Computed values

Within r2SCAN+U, MnSr4O5 (R3m) is found to have a net moment of 0.00 μB per atom. Within r2SCAN+rVV10, AuOCl (R-3) is found to have a net moment of 0.00 μB per atom. ordered Hf0.75Ti1.25Al (P-3m1) was studied in r2SCAN, where its net moment equals 0.00 μB per atom. Within r2SCAN, Fe5Ta3B2 (P4/mbm) (remark: the magnetic order is undecided) is found to have a net moment of 0.04 μB per atom. BiLiNa2F6 (Pmn2_1) was studied in r2SCAN+rVV10, where its net moment equals 0.00 μB per atom. Within r2SCAN, Mg2BN2H (Imm2) is found to have a net moment of 0.00 μB per atom. ThCsICl3F (Pnma) was studied in r2SCAN+rVV10, where its net moment equals 0.00 μB per atom. Within r2SCAN, Ti9N (P6_3/mmc) is found to have a net moment of 0.00 μB per atom. Within r2SCAN, ordered Cs0.5Rb0.5Br (R-3m) is found to have a net moment of 0.00 μB per atom. Within r2SCAN+rVV10, Zn6K3Sb4As2 (I4/mmm) is found to have a net moment of 0.00 μB per atom. Within r2SCAN, TlMn2AsTe (P4/mmm) is found to have a net moment of 0.00 μB per atom. CuY2O4 (Cmce) was studied in PBEsol, where its net moment equals 0.00 μB per atom. Within r2SCAN, FeCu2SiS4 (P-4m2) is found to have a net moment of 0.00 μB per atom. MnTiH7 (R3m) was studied in PBE, where its net moment equals 0.00 μB per atom. CuK5O2S (P4/mmm) was studied in r2SCAN+rVV10, where its net moment equals 0.00 μB per atom. BiEu3O6 (R3) was studied in r2SCAN+rVV10, where its net moment equals 0.00 μB per atom. Within PBE, MnK2Cl6 (Fm-3m) is found to have a net moment of 0.00 μB per atom. PaYSe4 (P2/m) was studied in r2SCAN+rVV10, where its net moment equals 0.00 μB per atom. Within r2SCAN, Li2O2 (P21/c) is found to have a net moment of 0.00 μB per atom. Within r2SCAN+U, MoSmO4 (C2/c) (remark: 4f moments left out) is found to have a net moment of 0.00 μB per atom. Within r2SCAN+rVV10, AgAuTe4 (P2/c) is found to have a net moment of 0.00 μB per atom. Li4MgRhO6 (C2) was studied in r2SCAN, where its net moment equals 0.00 μB per atom. Within PBE, ZnSrB2O5 (C2) is found to have a net moment of 0.00 μB per atom. Within PBE, MnCuCl4 (I-4) is found to have a net moment of 0.67 μB per atom.